Simulation summary

Calculations on Ru(CO)2 on O/Ru(0001) at an O precoverage of 11.8 atoms/nm² (1.02 nm² of surface per periodic cell) with rev-vdW-DF2 (remark: this method missed its lab check on clean surfaces; a ligand is bound by another atom than usual) yield a change in adsorption energy from the clean surface (positive if weaker) of 1.37 eV.
With rev-vdW-DF2, we obtain for Mo((CH3)3CN)2Cl2 adsorbed on Mo(110) precovered with 14.3 Al per nm² (1.75 nm² of surface per periodic cell) (remark: this method missed its lab check on clean surfaces; an adsorbed state may be short-lived; it may split as it lands; the clean surface was searched harder than the layer) a change in adsorption energy from the clean surface (positive if weaker) of 2.96 eV.